Crystal, Theory, Remark, Result
AlN(11-20)/SiGe(110) stack, r2SCAN+rVV10, -, work of separation W_sep 1.93 J m⁻²; shortest interatomic distance across the interface 1.79 Å; interface dipole potential -1.22 eV
P63/mmc Ti2AlC(0001) on C2/m AlNbO4(001), r2SCAN+rVV10 with HSE06 band edges, this method failed a lab check: a barrier's change between two metals on one substrate, n-type SBH 0.33 eV; p-type SBH 4.78 eV
ScNi2/H-terminated diamond(110), r2SCAN, -, interfacial energy 0.80 J m⁻²
Cu(111)/Zr-terminated orthorhombic perovskite-type SrZrO3(101) stack, r2SCAN+rVV10, -, interlayer distance at the interface 2.04 Å
Tl(0001)/Te2SO7(110) stack, r2SCAN+rVV10, this method failed a lab check: work of separation, work of separation W_sep 0.61 J m⁻²
"SrxCa1−xTiO3 (x = 0.5)/NaTaO3 interface, coherently strained to (001)-oriented Sr0.5Ca0.5TiO3", a dielectric-dependent hybrid+SOC, this method failed a lab check: barrier for electrons, ΔE_c (NaTaO3 relative to Sr0.5Ca0.5TiO3) 0.229 eV
LaYO3(100)/Au(110) stack, r2SCAN+rVV10, this method missed its lab check, "film material's bulk static relative permittivity normal to the interface 27.6; bulk ε_∞,zz of the film material (z along the film normal) 4.32"
Pbcn W2C(010) on Immm CsO(011), r2SCAN+rVV10, -, shortest interatomic distance across the interface 3.33 Å; interface dipole potential 2.61 eV